r²SCAN predicts that orthorhombic Pd5InAl2 (space group Cmmm, #65) has a formation energy per atom of -0.70 eV/atom.
r²SCAN+rVV10 gives Mg3Ga2Se6 (space group C2) an incompressibility of 43 GPa.